DFT results

1. orthorhombic TiOBr [Pmmn, no. 59]: r²SCAN, from the optical spectrum plasma energy of the free electrons 2.97 eV
2. tetragonal Tb2Mg3Si3O12 [I41/acd, no. 142]: DFT (r2SCAN) density 5.19 g/cm³, energy above competing phases 10 meV/atom
3. orthorhombic Rb2K2H3(OH) [Fmm2, no. 42]: rev-vdW-DF2 volume 22 Å³ per atom
4. cubic Ra2ZnF6 [Fm-3m, no. 225]: hybrid DFT (HSE06) calculated band gap 7.3 eV
5. triclinic CsSbAsF7 [P1, no. 1]: an optimally tuned hybrid (PBE-based, with a spin-orbit correction) calculated excess of the least direct gap over the band gap, by the optimally tuned hybrid 0.26 eV
6. hexagonal ThMn2Fe3 [P6mm, no. 183]: DFT (r2SCAN) spin polarisation of the current 0.0 %, lowest plasma frequency of any direction 1.86 eV, highest plasma frequency of any direction 2.28 eV, resistivity times mean free path 19.8 10⁻¹⁶ Ω m², resistivity times mean free path, along the best axis 17.4 10⁻¹⁶ Ω m², resistivity times mean free path, along the worst axis 27.4 10⁻¹⁶ Ω m²
7. rhombohedral Tl3Sb [R-3c, no. 167]: isotropic Eliashberg theory in PBEsol superconducting temperature by isotropic Eliashberg theory 2.7 K
8. hexagonal LuPtP [P-6m2, no. 187]: r²SCAN, from the optical spectrum plasma energy of the free electrons 4.63 eV